compound	space group	system	method	remark	result
Cu4ZrYSi4	#123	-	r2SCAN	-	bare plasma frequency ω_pl 4.15 eV; r.m.s. Fermi speed 6.63 ×10⁵ m/s; ρ·λ 20.1 ×10⁻¹⁶ Ω m²; lowest plasma frequency ω_p 4.11 eV; largest principal plasma frequency 4.24 eV; figure of merit ρλ along the optimal transport axis 18.3 ×10⁻¹⁶ Ω m²
RuV11	#71	-	r2SCAN	-	Bader volume averaged over V sites 12.6 Å³; Bader volume averaged over Ru sites 20.2 Å³
AgLiH2F8	#2	-	r²SCAN+rVV10	-	calculated bandgap energy 1.87 eV
CsIrS2O8	#12	-	r2SCAN	-	hole effective mass along [010] 1.1 m_0; effective mass of holes in the c direction 10 m_0
Mn3Pt4Cu	Pmmm	-	r2SCAN	-	Mn 3d orbital occupancy per atom 5.5; centre of gravity of the occupied Mn 3d states with respect to the Fermi energy -3.16 eV; Pt 5d orbital occupancy per atom 9.1; centre of gravity of the occupied Pt 5d states with respect to the Fermi energy -3.42 eV; Cu 3d orbital occupancy per atom 9.7; centre of gravity of the occupied Cu 3d states with respect to the Fermi energy -2.51 eV
ScMn2Ba3O9	#164	-	HSE06	-	calculated spin-resolved band gap (one channel) 2.75 eV
Mg11Ni4In9	Cmmm	-	r2SCAN	-	cell volume per atom 20.0 Å3/atom
ZrMn2F8	#12	-	r²SCAN+U	-	cell volume per atom 13.2 Å3/atom
Al3MgY	#63	-	r2SCAN	-	interband contribution to ε_2 at 3 eV 21; interband contribution to ε_2 at 5 eV 4.7
MgAgAu4Al2	R-3m	-	r2SCAN	-	EFG V_zz (Al) 0.14 ×10²¹ V/m²; asymmetry parameter of the electric field gradient at Al 0.00; Al quadrupolar coupling constant C_Q (absolute value) 0.480 MHz; Al NQR frequency ν_NQR (highest line) 0.144 MHz
AuTa5	#65	-	r2SCAN	metallic, and in good metals electrons carry most of the heat	B/G 3.43; P-wave velocity V_P 4.12 km/s; S-wave velocity V_S 1.89 km/s; v_m 2.13 km/s; Debye temperature 242 K; minimal lattice thermal conductivity (k_min) 0.64 W/(m·K)
Al2Fe9Y	#127	-	r2SCAN	-	EFG V_zz (Y) -3.25 ×10²¹ V/m²; asymmetry parameter of the electric field gradient at Y 0.00; EFG V_zz (Al) 0.51 ×10²¹ V/m²; asymmetry parameter of the electric field gradient at Al 0.89; Al quadrupolar coupling constant C_Q (absolute value) 1.82 MHz; Al NQR frequency ν_NQR (highest line) 0.490 MHz
PdLa2Se3	#62	-	r²SCAN+rVV10 shifted to the HSE06 gap	-	long-wavelength index of refraction 3.28; electronic part of the relative permittivity (ε_el) 10.8; refractive index n (λ = 589 nm) 3.86; Δn (long-wavelength limit) 0.057; Δn(589 nm) 0.173; energy at which direct absorption first reaches 1 per micrometre 1.03 eV
HfNaKCl6	#163	-	r²SCAN+rVV10	-	E_f -2.24 eV atom⁻¹
AgRhBa2	#38	-	r2SCAN	-	reflectance at a wavelength of 450 nm 50 %; reflectance at a wavelength of 550 nm 49 %; reflectance at a wavelength of 633 nm 51 %; reflectance at a wavelength of 650 nm 51 %
GaRuVTa	#216	-	r2SCAN	-	CIELAB lightness L* 79; CIELAB a* 1; CIELAB b* -1; CIE 1976 a,b chroma 2
GaZnBa	#64	-	r2SCAN	-	EFG V_zz (Ba) -11.2 ×10²¹ V/m²; asymmetry parameter of the electric field gradient at Ba 0.14; Ba quadrupolar coupling constant C_Q (absolute value) 63.7 MHz; Ba NQR frequency ν_NQR (highest line) 32.0 MHz; EFG V_zz (Zn) 4.68 ×10²¹ V/m²; asymmetry parameter of the electric field gradient at Zn 0.72
Ba3Zn2As4	C2/m	-	r²SCAN+rVV10	-	As 4p orbital occupancy per atom 4.6; centre of gravity of the occupied As 4p states with respect to the Fermi energy -2.31 eV
Zn9Mn4	#217	-	r2SCAN	-	cell volume per atom 14.3 Å3/atom
Rh6ScAs4	#187	-	r2SCAN	-	interband contribution to ε_2 at 3 eV 16; interband contribution to ε_2 at 5 eV 8.8
ZnMg2Sb2	#156	-	r²SCAN shifted to the HSE06 gap	-	refractive index at 589 nm (E ⊥ c) 4.60; c-axis refractive index at 589 nm 5.02
SnAg2Ba2	#15	tin-119 Mössbauer spectra	r2SCAN	-	isomer shift at Sn nuclei (CaSnO3 or SnO2 standard) 1.87 mm/s; quadrupolar splitting for Sn -0.63 mm/s; EFG V_zz (Sn) 7.65 ×10²¹ V/m²; asymmetry parameter of the electric field gradient at Sn 0.03
BiPrO2Cl2	#99	-	r2SCAN	-	cell volume per atom 18.9 Å3/atom
ZrZnAl	P-6m2	-	r2SCAN	-	reflectance at a wavelength of 450 nm 42 %; reflectance at a wavelength of 550 nm 47 %; reflectance at a wavelength of 633 nm 50 %; reflectance at a wavelength of 650 nm 51 %